Computed values

| formula | symmetry | method | shear modulus [GPa] | Young's modulus [GPa] | Poisson ratio | density [g/cm³] | hydrostatic bulk modulus [GPa] | universal anisotropy index |
|---|---|---|---|---|---|---|---|---|
| rhombohedral Cu1 Ni1 Sr2 | R3m | r2SCAN+rVV10 | 11.7 | 30.8 | 0.31 | 4.20 | 26.2 | 2.9 |